DFT results

GFN1-xTB (tight binding) gives ZrGeSi4N8 (space group Pm) (remark: doubtful) an electron band mass of 5.81 m_e.